First-principles data

WHfO4 in Cmmm, #65 | GGA-PBE | formation energy: -2.45 eV per atom
W2TaTi in P-3m1, #164 | RPBE (remark: doubtful: it includes the strain energy of another functional's geometry) | formation energy: -0.01 eV per atom